{"formula": "clean β-Si3N4 (0001) surface after reconstruction", "case": "recoil ejection of Si from the surface, individual trajectory of silicon recoiling perpendicularly outward from 0.61 Å below the slab's highest atom, initial kinetic energy 19.68 eV, 4 Si–N bonds to the surface, 0 K, 1.50 nm² cell", "xc": "r2SCAN molecular dynamics", "magnetisation integrated within the Si's atomic spheres at t = 43.07 fs [μB]": 0.39, "magnetisation integrated within the Si's atomic spheres at t = 53.1 fs [μB]": 0.43, "magnetisation integrated within the Si's atomic spheres at t = 66.2 fs [μB]": 0.46, "magnetisation integrated within the Si's atomic spheres at t = 80.64 fs [μB]": 0.51, "magnetisation integrated within the Si's atomic spheres at t = 100.58 fs [μB]": 0.54}